Calculated properties

amorphous SiO2 with 4.1 OH groups/nm², N atom (bonded to 2 C and Hf, and to Si of the surface) of intact adsorbed Hf(NEtMe)4, 0.69 nm⁻² coverage by r2SCAN+rVV10 (remark: one small patch, and a learned potential made the glass; the surface is metastable, as it has a lower form; at best metastable, as a reacted form is lower) -> shortest bond length N-C 1.49 Å, longest bond length N-C 1.50 Å, bond length N-Hf 2.29 Å, bond length N-Si (to the surface) 1.86 Å, height above the adsorbate-free surface's top heavy atom 0.4 Å